A Ga atom (bonded to 4 O; 3.36 Å from the defect) at interstitial H (charge -1; as a hydroxyl; nearest metals Zn at 2.3 Å, Zn at 2.4 Å, Ga at 3.0 Å, In at 3.0 Å and Zn at 3.0 Å) in amorphous InGaZnO4 of low density (5.53 g/cm³) was studied in HSE06 on r2SCAN geometries (remark: such values missed their lab check; a learned potential made the glass; metals trap two of the electrons, and in HSE06 such forms are almost never as stable as charge +1; includes a lasting rearrangement of the glass), where its C_Q (e²qQ/h) of ⁷¹Ga equals 14.6 MHz.